monoclinic Hf3TiGe7TcF32 (Cm, monoclinic) was studied in HSE06, where its calculated band gap equals 3.11 eV.

triclinic Tl2HgCdInTa3O14 (P-1, triclinic) was studied in DD-RSH-CAM with spin-orbit coupling, where its calculated band gap equals 2.66 eV.

Within r2SCAN, Mn2Al2Ge (P4/nmm) is found to have a calculated band gap of 0.00 eV.

Within BEEF-vdW, trigonal KW7N12 (P-31m, trigonal) is found to have a calculated band gap of 0.00 eV.